First-principles data

AlAgSiTe4 in I-4, #82 / LDA / hole mass (harmonic mean over directions): 0.236 m_e
HgLi2SiS2Se2 in Fmm2, #42 / mTASK (remark: doubtful) / hole mass (harmonic mean over directions): 1.189 m_e
Cu2InAlO4 in P2/m / mBJ (remark: doubtful) / hole mass (harmonic mean over directions): 1.364 m_e
BAl2P2As in P3m1 / MVS / hole mass (harmonic mean over directions): 0.346 m_e
Al2B4AsP3Sb2 in Cm, #8 / r²SCAN / hole mass (harmonic mean over directions): 0.271 m_e / highest zone-centre vibration of the computed cell: 698.3 cm⁻¹ / energy of mixing from AlB2P2Sb and AlB2As2Sb in the P3m1 structure: -23.70 meV/atom
In2Mg2Se5 in P-3m1, #164 / PBEsol+D3(BJ) / hole mass (harmonic mean over directions): 0.441 m_e
SnPb5S5Se in P3m1, #156 / TASK / hole mass (harmonic mean over directions): 0.217 m_e
GaAl2InSb4 in I-4, #82 / r²SCAN / hole mass (harmonic mean over directions): 0.136 m_e / highest zone-centre vibration of the computed cell: 320.7 cm⁻¹ / energy of mixing from InAl3Sb4 and InGa3Sb4 in the I-42m structure: 2.709 meV/atom